First-principles data

We ran r²SCAN shifted to the HSE06 gap on MnCa2As2 [No. 72] and found that its real part of the refractive index for E ∥ a at 589 nm is 3.64, its refractive index at 589 nm for light polarized along b is 3.43 and its refractive index along the c axis at 589 nm is 3.74. We ran r²SCAN+rVV10 shifted to the HSE06 gap on BiAgTeSe [No. 186] and found that its refractive index for 589 nm light polarised normal to the c axis is 5.21 and its refractive index along the c axis at 589 nm is 4.61. When CaTlNaCl4 [No. 74] is calculated with r²SCAN+rVV10 shifted to the HSE06 gap, the real part of the refractive index for E ∥ a at 589 nm is 1.79, the refractive index at 589 nm for light polarized along b is 1.77 and the refractive index along the c axis at 589 nm is 1.78. We ran r²SCAN shifted to the HSE06 gap on IrHfYO6 [No. 163] and found that its refractive index for 589 nm light polarised normal to the c axis is 0.89 and its refractive index along the c axis at 589 nm is 2.66. When gibbsite (alumina trihydrate) is calculated with r²SCAN+rVV10 shifted to the HSE06 gap, the refractive index at 589 nm for light polarized along b is 1.56, the refractive index at 589 nm in a direction 15° from the a axis is 1.57 and the principal refractive index at 589 nm (axis inclined 55° to c) is 1.59. Experiment gives it a refractive index of 1.59 (gibbsite, at 589 nm). We ran r²SCAN shifted to the HSE06 gap on CeBaCs2O4 [No. 10] and found that its principal refractive index at 589 nm (axis inclined 40° to c) is 1.90, its refractive index at 589 nm for light polarized along b is 1.98 and its refractive index at 589 nm in a direction 21° from the a axis is 2.04. We ran r²SCAN+U shifted to the HSE06 gap on Mn5Ti(PO4)6 [P1] and found that its n(589 nm) at 11° from the b axis is 2.13, its refractive index at 589 nm in a direction 11° from the a axis is 2.26 and its refractive index at 589 nm nearly normal to the ab plane is 2.75. We ran r²SCAN+rVV10 shifted to the HSE06 gap on SnPtO4 [No. 12] and found that its refractive index n at 589 nm for polarisation normal to (100) is 2.08, its refractive index along the c axis at 589 nm is 2.47 and its refractive index at 589 nm for light polarized along b is 2.55. When Pu2AgK3O9 [No. 164] is calculated with r²SCAN shifted to the HSE06 gap, the refractive index for 589 nm light polarised normal to the c axis is 3.00 and the refractive index along the c axis at 589 nm is 3.30. We ran r²SCAN shifted to the HSE06 gap on Sc3DyLi4Se8 [No. 166] and found that its refractive index for 589 nm light polarised normal to the c axis is 2.92 and its refractive index along the c axis at 589 nm is 2.66. When C4H8CuN2O6 [No. 14] is calculated with r²SCAN+rVV10 shifted to the HSE06 gap, the refractive index at 589 nm in a direction 15° from the a axis is 1.52, the refractive index at 589 nm for light polarized along b is 1.54 and the principal refractive index at 589 nm (axis inclined 38° to c) is 1.62. When C6H14ClNO [P21] is calculated with r²SCAN+rVV10 shifted to the HSE06 gap, the refractive index at 589 nm in a direction 33° from the a axis is 1.58, the refractive index at 589 nm for light polarized along b is 1.60 and the principal refractive index at 589 nm (axis inclined 22° to c) is 1.61. When Li5PS4F2 [No. 38] is calculated with r²SCAN shifted to the HSE06 gap, the real part of the refractive index for E ∥ a at 589 nm is 2.10, the refractive index at 589 nm for light polarized along b is 2.10 and the refractive index along the c axis at 589 nm is 2.09. We ran r²SCAN+rVV10 shifted to the HSE06 gap on C2H8CdCl2N4S2 [No. 31] and found that its real part of the refractive index for E ∥ a at 589 nm is 1.99, its refractive index at 589 nm for light polarized along b is 1.94 and its refractive index along the c axis at 589 nm is 1.72. We ran r²SCAN+U shifted to the HSE06 gap on MoGdO4 [No. 141] and found that its refractive index for 589 nm light polarised normal to the c axis is 2.12 and its refractive index along the c axis at 589 nm is 2.30. We ran r²SCAN shifted to the HSE06 gap on Ag3F8 [No. 14] and found that its refractive index at 589 nm in a direction 6° from the a axis is 1.77, its refractive index at 589 nm for light polarized along b is 2.38 and its refractive index at 589 nm nearly normal to the ab plane is 2.47.